Simulation summary

Calculations on the gas-phase reaction Sn(allyl)Me3 → SnMe3 + allyl with PBE0-D3(BJ) yield a shortest Sn-C separation between the reactant's central atom and its leaving ligand of 2.177 Å, a longest Sn-C bond length to the leaving ligand in the reactant of 3.886 Å, a cumulative Wiberg-Mayer bond order of the leaving ligand to the remaining fragment of 0.84, a relaxed force constant of the cleaved bond, before cleavage of 188 N/m, a sum of Bader atomic charges over the leaving ligand in the reactant of -0.42 e and an electronic dissociation energy with fragments kept at their geometries in the reactant of 288 kJ mol⁻¹.